Calculated properties

At the HSE06 level, C_{N}-Ca_{Al} in wurtzite aluminium nitride (charge -1, spin 1/2, about C3v symmetry, nucleus: Al with 3 N at 1.89 to 1.90 Å and 1 C at 1.92 Å, 1.92 Å from the atom with the most spin, mean of 3 alike) (remark: the isotropic part lacks core polarization) shows a ²⁷Al Fermi contact coupling A_iso of -32.9 MHz and an axial part b of the aluminum-27 hyperfine interaction (A∥ = A_iso + 2b) of 1.16 MHz.
According to r2SCAN on HSE06 geometries, Ga_{Al}-Va_{O} in sapphire (aluminum(III) oxide) (charge -1, spin 1/2, about C1 symmetry, nucleus: Al with 5 O at 1.87 to 2.02 Å, 2.59 Å from the atom with the most spin) (remark: the isotropic part lacks core polarization) has a ²⁷Al Fermi contact coupling A_iso of 629 MHz and an axial part b of the aluminum-27 hyperfine interaction (A∥ = A_iso + 2b) of 24.5 MHz.